formula; method; E_binding [eV]; memory window ΔVth [V]; log₁₀(retention time/s); base-10 logarithm of the erase time t_erase in s
three-coordinated vacancy in the HfO2 layer of a HfO2 (5 nm)/SiO2 (3 nm) stack; r2SCAN (Freysoldt); 0.000; 4.61; 5.86; -0.694